MgSn2O3 [P4/nmm] / rev-vdW-DF2 / heat of formation -1.79 eV atom⁻¹
tetragonal barium molybdate(VI) / WC / heat of formation -2.75 eV atom⁻¹ [lab value: formation enthalpy = -373.8 kcal/mol (298 K)]
tetragonal Sr2SnTiO6 [I4/m] / r2SCAN / heat of formation -2.97 eV atom⁻¹
orthorhombic Pb2SbNbO6 [Amm2] / PBE / heat of formation -1.69 eV atom⁻¹
MnCu3 [Cmmm] / TPSS (remark: not the ground state; doubtful: it includes the strain energy of another functional's geometry) / heat of formation 0.12 eV atom⁻¹
monoclinic ordered Sc0.75Ga0.25N [C2/m] / PBE (remark: doubtful: it includes the strain energy of another functional's geometry) / heat of formation -1.46 eV atom⁻¹
Ti2Ge [Fd-3m] / LAK (remark: doubtful: it includes the strain energy of another functional's geometry) / heat of formation 0.03 eV atom⁻¹
orthorhombic hafnium monosilicide [Cmmm] / PBEsol / heat of formation -0.54 eV atom⁻¹ [lab value: HfSi (Pnma): formation enthalpy = -142 kJ/mol (298 K)]